## TiNb5C5 (space group C2/m)
r2SCAN results
net spin moment: 0.0 μB/atom

## SmBi2O4Br (space group P4/mmm)
r2SCAN+D4 results
remark: 4f moments left out
net spin moment: 0.0 μB/atom

## La3Si6N11 (space group P4bm)
r2SCAN+rVV10 results
net spin moment: 0.0 μB/atom

## Li2O (space group P42/mnm)
r2SCAN results
net spin moment: 0.0 μB/atom

## Sc3Ge7 (space group Cmmm)
PBEsol results
net spin moment: 0.0 μB/atom

## AgMgGaSe3 (space group I-42d)
r2SCAN+rVV10 results
net spin moment: 0.0 μB/atom

## Ca2HfO4 (space group Pbam)
r2SCAN results
net spin moment: 0.0 μB/atom

## Tl2O (space group R-3m)
vdW-DF3-opt2 results
net spin moment: 0.0 μB/atom

## Ca48SnGe7O64 (space group Fm-3m)
r2SCAN results
net spin moment: 0.0 μB/atom

## Y3CoO6 (space group Cmc2_1)
r2SCANh results
net spin moment: 0.4 μB/atom

## AuInO2 (space group R-3m)
r2SCAN results
net spin moment: 0.0 μB/atom

## Th2Rh2Hg (space group P4/mbm)
r2SCAN results
net spin moment: 0.0 μB/atom

## RbYMnTe3 (space group Cmcm)
r2SCAN+rVV10 results
net spin moment: 0.0 μB/atom

## Zn16PbSi16Sb31 (space group C2)
HSEsol results
net spin moment: 0.0 μB/atom

## Ca3Sn2O7 (space group Cmc2_1)
r2SCAN+rVV10 results
net spin moment: 0.0 μB/atom

## InGaTe (space group P3m1)
HSE06 results
net spin moment: 0.0 μB/atom

## Er3Pd4Al4 (space group Immm)
r2SCAN results
remark: 4f moments left out
net spin moment: 0.0 μB/atom

## AuScO2 (space group P63/mmc)
r2SCAN results
net spin moment: 0.0 μB/atom

## Zr4AlC3 (space group P6_3/mmc)
LDA results
net spin moment: 0.0 μB/atom

## TaVNi (space group Amm2)
r2SCAN results
net spin moment: 0.0 μB/atom

## MgCdSi2P4 (space group I-4)
HSE06 results
net spin moment: 0.0 μB/atom

## Cu9Si (space group Cmmm)
r2SCAN results
net spin moment: 0.0 μB/atom

## SiO2 (space group Cm)
r2SCAN results
net spin moment: 0.0 μB/atom

## YZr5N6 (space group C2/m)
r2SCAN+rVV10 results
net spin moment: 0.0 μB/atom

## Hf7MoO16 (space group P1)
r2SCAN results
remark: the magnetic order is undecided
net spin moment: 0.1 μB/atom

## Gd3Co2Ge7 (space group Cmmm)
r2SCAN results
net spin moment: 0.0 μB/atom

## KMoN2 (space group I-42d)
r2SCAN results
net spin moment: 0.0 μB/atom

## BaAu2Ga2 (space group Pnma)
r2SCAN results
net spin moment: 0.0 μB/atom

## thiogallate-type Hg2SnSe4
HSE06 results
net spin moment: 0.0 μB/atom

## V6SnSi (space group Pm-3)
r2SCAN results
remark: the magnetic order is undecided
net spin moment: 0.2 μB/atom

## Rb2NaBiSe4 (space group I-42m)
r2SCAN+rVV10 results
net spin moment: 0.0 μB/atom

## Bi8VSi7O28 (space group P1)
r2SCAN results
remark: the magnetic order is undecided
net spin moment: 0.0 μB/atom